First-principles data

RbKAu4As2 [I-4] | DFT-HSE06 | calculated bandgap energy 0.96 eV
Ga2YSi [No. 123] | DFT-r2SCAN | absorptive part of the interband relative permittivity at 0.5 eV 84 | absorptive part of the interband relative permittivity at 0.75 eV 81 | absorptive part of the interband relative permittivity at 1 eV 45 | absorptive part of the interband relative permittivity at 1.25 eV 27 | absorptive part of the interband relative permittivity at 1.5 eV 24 | absorptive part of the interband relative permittivity at 2 eV 25
GaPd3Sc [No. 63] | DFT-r2SCAN | λ at the reflectance dip 390 nm | reflectivity at the dip 39 %
AlZnLa3Se7 [No. 173] | r²SCAN+rVV10 | ⟨q_Bader⟩(La) 1.88 e | ⟨q_Bader⟩(Zn) 0.64 e | ⟨q_Bader⟩(Al) 2.24 e | ⟨q_Bader⟩(Se) -1.22 e
V6O5F19 [No. 8] | r²SCAN+U+rVV10 | in-plane effective electron mass m*e,∥ 6.5 m₀ | DOS effective mass md* of the conduction band 11 m₀ | effective conduction band density of states (300 K) 9.1e+20 cm^-3 | ΔE to next CB (same spin) 0.03 eV | mh 14 m₀ | effective hole mass in the layer plane 9.1 m₀
YCoCuSi2 [I-4m2] | DFT-r2SCAN (remark: metallic, and in good metals electrons carry most of the heat) | Pugh's ratio B/G 1.47 | longitudinal wave velocity 6.53 km s⁻¹ | shear sound velocity 3.91 km s⁻¹ | average elastic wave velocity vm 4.32 km s⁻¹ | θ_Debye 519 K | κph,min 1.3 W/m-K
EuTcP2O8 [No. 12] | DFT-r2SCAN | bare plasma frequency ωpl 0.56 eV | rms Fermi velocity ⟨v_F²⟩^(1/2) 0.74 ×10⁵ m/s | bulk resistivity × electron mean free path 134 ×10⁻¹⁶ Ω m² | lowest free-carrier plasma energy 0.10 eV | maximum plasma frequency 0.80 eV | figure of merit ρλ along the optimal transport axis 58.5 ×10⁻¹⁶ Ω m²
Mo3Te2Se7Br10 [No. 2] | DFT-HSE06 | calculated bandgap energy 2.39 eV
BaFeAsO [P4/nmm] | DFT-r2SCAN | average volume per atom 22.5 Å^3/atom
Ag6CuPd2 [No. 12] | DFT-r2SCAN | elastic shear modulus 34.7 GPa | Young's modulus 95.3 GPa | Poisson ratio 0.37 | ρ 10.6 g/cm3 | bulk modulus 123 GPa | universal elastic anisotropy index 1.6
YBaKSi2O7 [No. 14] | DFT-r2SCAN | electron effective mass in a direction tilted 19 degrees from the perpendicular to the ab plane 0.48 m₀ | effective mass of electrons at an angle of 19° to the crystallographic a axis 0.54 m₀ | electron m* (∥ b) 0.55 m₀
RhAuS2 [No. 15] | DFT-r2SCAN | 5d orbital population per Au atom (occupied states) 9.6 | occupied Au 5d band center relative to the valence band maximum -3.46 eV | 4d orbital population per Rh atom (occupied states) 7.8 | occupied Rh 4d band center relative to the valence band maximum -2.84 eV | 3p orbital population per S atom (occupied states) 4.5 | occupied S 3p band center relative to the valence band maximum -4.16 eV